* HfW₃N₂ in P4mm: DFT (r2SCAN) formation energy -0.65 eV/atom
* HfCuZn in P31m: DFT (r2SCAN) density of states within about 0.4 eV of the Fermi level 0.559 states/eV per atom
* CsCl-type CoSi in Pm-3m, Au substituting for Co, 1 in 16: DFT (r2SCAN) lattice constant a 2.794 Å, mean distance from the doped site to its 8 nearest neighbours 2.529 Å, change in volume per atom 3.302 %
* TaNi₄Cu in F-43m, Fe_{Ni} center, 1 out of 16: r²SCAN+rVV10 density of states within about 0.4 eV of the Fermi level 0.680 states/eV per atom, spin polarisation near the Fermi level -9.18 %, net spin moment of the cell 4.13 μB, largest spin moment on one atom 2.738 μB
* Cu₂ZnO₄ in R3m, V_{Cu}× center (6-fold site), vs. pure elements, 28 atoms/cell: DFT (PBEsol) formation energy 3.96 eV
* Ti4Pd4Au3 in I4/mmm: EAM (force field) (remark: doubtful: it relaxed to a cell whose proportions differ from the given one's by over 8%) volume 17.0 Å³/atom
* Zr3In2Al in P4/mmm: N12 density of states within about 0.4 eV of the Fermi level 0.716 states/eV per atom
* LaAu6 in C2/c, (010) surface, 7.8 Å film: hybrid DFT (HSE06) work function 3.98 eV
* CsTlBr2 in R-3m, neutral Cs vacancy, 28-atom cell: r²SCAN+rVV10 net spin moment of the cell 0.962 μB, largest spin moment on one atom 0.075 μB
* ZnSiPAs in I2₁2₁2₁, Ge_{As} center, 1 out of 8: r²SCANh (remark: doubtful: the moment doesn't fit the electron count, so bands are partly filled on this k-mesh) calculated widest gap near the Fermi level 0.953 eV, calculated gap between filled and empty levels 0.000 eV, net spin moment of the cell 0.750 μB, largest spin moment on one atom 0.171 μB
* Ti₇Bi in I4/mmm, Ti_{Bi}× center, supercell size: 32 atoms: r²SCAN+SOC density of states within about 0.4 eV of the Fermi level 1.264 states/eV per atom
* Y₂InN in Cmcm: PET-OMat-S (machine-learned potential) volume 20.7 Å³/atom
* GaAl2B2P5 in Imm2: DFT (PBEsol) volume 16.4 Å³/atom
* Rb₂MnCl₆ in Fm-3m, I_{Cl} center, 1 out of 24: HISS calculated widest gap near the Fermi level 1.484 eV, calculated gap between filled and empty levels 1.484 eV, net spin moment of the cell 12 μB, largest spin moment on one atom 3.541 μB
* NbW₂MoS₈ in Pmm2, S_{W}× center (site 1 of 2), vs. pure elements, 24 atoms/cell: DFT (LDA) (remark: doubtful: it includes the strain energy of another functional's geometry) formation energy 5.22 eV
* pyrochlore calcium pyroantimonate, V_{Sb}× center, supercell size: 44 atoms: TPSS net spin moment of the cell 5 μB, largest spin moment on one atom 0.443 μB
* Mn₂Pt₆Ni in Fmmm: HSEsol (remark: not the ground state) magnetic moment 1.19 μB/atom
* CaAg₂Zn₂ in I4/mmm: DFT (PBEsol) (remark: without LO-TO splitting) highest zone-center phonon 204 cm-1
* double perovskite Ba₂MgUO₆: DFT (r2SCAN) lattice constant a 8.391 Å [observed: a = 8.379 Å]
* (001)-oriented Sc₆Ru₅Ge surface in Immm, thickness t = 13.5 Å: DFT (PBEsol) (remark: doubtful) density of states within about 0.2 eV of the Fermi level 0.686 states/eV per atom
* Co₃PdNi₄ in R3m: SevenNet-l3i5 (machine-learned potential) bulk modulus 229 GPa
* TaNbVO₆ in Cm: AK13 magnetic moment 0.33 μB/atom
* KInAu₂I₄ in I222: HSEsol calculated band gap 3.16 eV
* Ge₂SSe in Pmc2₁, two-dimensional structure, layer count 1: rev-vdW-DF2 cleavage energy 0.50 J/m2
* Ti₅Se₄ in I4/m: HSEsol density of states within about 0.2 eV of the Fermi level 0.541 states/eV per atom
* (110)-oriented Mn₂Sn₃O₈ surface in C2/m, thickness t = 10.5 Å: WC electron affinity 5.05 eV
* MgCdS2 in Pmmn, (010) surface, 13.2 Å film: SCAN+rVV10 (remark: doubtful: it includes the strain energy of another functional's geometry) surface energy 0.57 J/m2
* (100)-oriented LaCoNiP₂ surface in I-4m2, thickness t = 3.8 Å: DFT (PBEsol) work function 4.57 eV
* K2NiF4-type dibarium stannate, Si_{Sn} center, 1 out of 5: B1WC calculated widest gap near the Fermi level 4.099 eV, calculated gap between filled and empty levels 4.099 eV
* NbRhCuIn in F-43m: PET-OMat-S (machine-learned potential) shear modulus (Hill average) 34.90 GPa, Young's modulus (Hill average) 97.73 GPa, elastic constant C11 178.1 GPa, elastic constant C12 155.6 GPa, elastic constant C44 70.98 GPa, Poisson's ratio (Hill average) 0.400
* (11-20)-oriented Ga₂PSb surface in P3m1, thickness t = 6.1 Å: HSE12+SOC calculated smallest direct gap 1.360 eV
* La₅As₄S in I4/mmm: DFT (PBEsol) bulk modulus 75 GPa